Calculated properties

| Crystal | Space group | Case | Method | Remark | Isotropic ³¹P hyperfine coupling a [MHz] | Axial ³¹P hyperfine coupling b (A∥ = a + 2b) [MHz] |
|---|---|---|---|---|---|---|
| zinc-blende GaP | F-43m | S on P's site next to S on P's site, charge +1, spin 1/2, about C2v symmetry, nucleus: P with 4 Ga at 2.35 to 2.36 Å, 9.7 Å from the atom with the most spin, mean of 4 alike | hybrid DFT (HSE06) | this charge is never the stable one; the isotropic part lacks core polarization | 7.09 | 0.18 |